Calculated properties

crystal  system  method  remark  EB(C 1s) (adsorbate-free surface E_vac = 0, calibrated to one experimental line) [eV]
fluorinated wurtzite ZnO(10-10), with 11.9 F per nm²  C atom (in C2H6Ga; bonded to 3 H and Ga; one of 2 alike) of reacted GaMe3 (split into C2H6Ga (on F and O) and CH3 (on Zn)), coverage 0.75 per nm²  r²SCAN ΔSCF on r²SCAN+rVV10 geometries  its lab check passed, but had no case like this; the surface is metastable, as it has a lower form; other products may be lower  289.80
hydroxylated monoclinic HfO2(-111) surface (2.3 terminal OH/nm², 2.3 bridging OH/nm²)  C atom (in C12H29N3Ta; bonded to 2 H, N and C; one of 4 alike) of the adsorbed product of the step O-H* + Ta(NtBu)(NEt2)3 → O-Ta(NtBu)(NEt2)2* + HNEt2, areal coverage of 0.76 per square nanometer  HSE06 ΔSCF on r²SCAN+rVV10 geometries  its lab check passed, but had no case like this; the product may have lower forms  290.44